SiF2N(CH3)2(ads) → SiFN(CH3)2(ads) + F(ads) on HfSi(210) (Si termination, b < c < a setting); r2SCAN+rVV10//rev-vdW-DF2 (remark: the same calculation in rev-vdW-DF2 missed its lab check); activation barrier from the adsorbed reactant: 0.39 eV
cubic Y2O3 (space group Ia-3), Ca on Y's site next to Zr on Y's site, charge -1, spin 1/2, on the Y site with 6 O at a mean 2.28 Å and the Y site with 6 O at a mean 2.28 Å, about C1 symmetry, nucleus: O with 1 Zr at 2.15 Å and 3 Y at 2.24 to 2.34 Å, 2.15 Å from the atom with the most spin; HSE06; net p spin on the atom (in its PAW sphere): 0.019 electrons
TiSi2O6 in non-crystalline form, one Ne atom; r2SCAN+rVV10 (remark: not checked against measurements; a learned potential made the glass; in some cells counted from a lower form of the glass); solution energy at the lowest site (from the free gas, negative if bound, median over 5 cells): -0.15 eV; solution energy at the lowest site with zero-point energy (from the free gas, negative if bound, median over 5 cells): -0.15 eV
Ta2N (space group P-3m1), free-standing 1.24 nm thick (10-10) film, 14 atomic layers, both faces Ta-terminated and cut 0.89 Å above the next Ta layer; PBEsol on rescaled r2SCAN geometries (remark: functionals differ widely on its moments); density of states at the Fermi level: 0.790 states/(eV atom)